Computed values

formula	symmetry	method	remark	elastic constant C44 [GPa]	Poisson's ratio (Hill average)	longitudinal speed of sound in a polycrystal [km/s]	transverse speed of sound in a polycrystal [km/s]	elastic Debye temperature [K]
V₂Ir₃Zn	P4/mmm	PET-MAD-S 1.6 (machine-learned potential)	-	106.2	0.331	4.750	2.390	333.4
Au₂TiF₆	P-31m	PET-MAD-S 1.6+D3(BJ) (machine-learned potential)	doubtful: the cell is unstable against strain in DFT	8.14	0.438	3.605	1.201	171.4
Li3AsS3Te	R3m	MACE-MPA-0 (machine-learned potential)	-	7.42	0.260	3.114	1.774	187.9
TaNiGa₂	P4/mmm	PET-OMat-S (machine-learned potential)	-	85.83	0.305	4.743	2.512	342.3